Computed values

With r2SCAN, we obtain for Sr5Ag2Au (I4/mcm) a CIELAB lightness L* of 84, a CIE a* of 2, a CIELAB yellow-blue coordinate b* of 5 and a CIE 1976 a,b chroma of 6. Calculations on LaAuAsO (P4/nmm) with r2SCAN yield a CIELAB lightness L* of 59, a CIE a* of -4, a CIELAB yellow-blue coordinate b* of -16 and a CIE 1976 a,b chroma of 16. With r2SCAN, we obtain for Sr3Pd2Al4 (C2/m) a CIELAB lightness L* of 82, a CIE a* of 0.00, a CIELAB yellow-blue coordinate b* of 6 and a CIE 1976 a,b chroma of 6. Calculations on SrNi2P2 (P4/nmm) with r2SCAN yield a CIELAB lightness L* of 71, a CIE a* of 5, a CIELAB yellow-blue coordinate b* of 14 and a CIE 1976 a,b chroma of 15. With r2SCAN, we obtain for CaMg4Zn2 (Cmmm) a CIELAB lightness L* of 89, a CIE a* of 0.00, a CIELAB yellow-blue coordinate b* of -3 and a CIE 1976 a,b chroma of 3. Calculations on Ca2Ni6BP (R-3m) with r2SCAN yield a CIELAB lightness L* of 78, a CIE a* of -1, a CIELAB yellow-blue coordinate b* of 6 and a CIE 1976 a,b chroma of 6. Calculations on Ta3MnGa2C2 (P3m1) with r2SCAN yield a CIELAB lightness L* of 75, a CIE a* of 3, a CIELAB yellow-blue coordinate b* of 1 and a CIE 1976 a,b chroma of 3. Calculations on Ag12Zn3Al (P4/mmm) with r2SCAN yield a CIELAB lightness L* of 91, a CIE a* of 0.00, a CIELAB yellow-blue coordinate b* of 3 and a CIE 1976 a,b chroma of 3.